Calculated properties

Calculations on Al-site Pd in 2H-aluminum nitride (q = -3) with GGA-PBEsol (remark: from a small supercell, whose images affect the defect strongly; rough, as an atom is too loosely held to be harmonic) yield a minimum principal value of the onsite force-constant tensor Φ_ii of the palladium atom of 2.7 eV/Å², an on-site IFC of Pd (intermediate axis) of 3.5 eV/Å² and a largest eigenvalue of the on-site force-constant matrix of Pd of 10.0 eV/Å².